First-principles data

Calculations on a vacant Ge site near the interface between a SiO2 layer and the underlying Si0.5Ge0.5(001) held at the in-plane lattice constant of Si (2.1 Å into the Si0.5Ge0.5 from interface 1, at a site bonded to 2 Ge + 2 Si) with HSE (remark: one site in one model; the defect moves or rebonds away from this site; the carrier is trapped on other atoms nearby; its rebonding leaves an atom further out short of a bond; this method missed its lab check) yield a thermodynamic charge-state transition energy (-1/-2) from the valence band top of Si0.5Ge0.5 of 0.53 eV, a CTL (-1/-2) depth below the Si0.5Ge0.5 CBM of 0.21 eV, a thermodynamic charge-state transition energy (-1/-2) measured from the valence band top of amorphous SiO2 of 4.52 eV and an E_C − E_t (-1/-2, a-SiO2) of 2.95 eV.